crystal; system; theory; remark; width of a shear stacking boundary according to the Frenkel-Kontorova model [nm]
a parallel bilayer of GaS sliding from AbbA BccB to AbbA CaaC stacking; at -2% biaxial strain, sites lettered from the bottom, anions in capitals; rev-vdW-DF2; the same calculation in r2SCAN+rVV10 missed its lab check; 4.58
bilayer In2S3 in the α-In2Se3 structure, fourfold sides pointing away from the interface, on the sliding path from AbBcA BaCcB to AbBcA CbAaC stacking; in-plane lattice strained +4% along both axes, site letters run upward, cations lowercase and anions uppercase; rev-vdW-DF2; the same calculation in r2SCAN+rVV10 missed its lab check; 2.72
a bilayer of GaSe-type GaInS2 (S-Ga-In-S from the bottom) on GaSe-type GaInS2 (S-In-Ga-S from the bottom) sliding from AbbA BccB to AbbA CaaC stacking; sites lettered from the bottom, anions in capitals; rev-vdW-DF2; the same calculation in r2SCAN+rVV10 missed its lab check; 3.62
AbbA BccB → AbbA CaaC sliding transition in GaSe-type Ga2SSe bilayers with Se faces at the interface (S-Ga-Ga-Se below, Se-Ga-Ga-S above); sites labeled bottom to top, uppercase for anions and lowercase for cations; rev-vdW-DF2; "the same calculation in r2SCAN+rVV10 missed its lab check; sensitive to the choice of valence shells"; 4.45
bilayer of GaSe-type GaInTe2 (Te-Ga-In-Te from the bottom) on GaSe-type GaInTe2 (Te-In-Ga-Te from the bottom) sliding from AbbA BccB to AbbA CaaC stacking; sites labeled bottom to top, uppercase for anions and lowercase for cations; r2SCAN+rVV10; this method missed its lab check; 3.70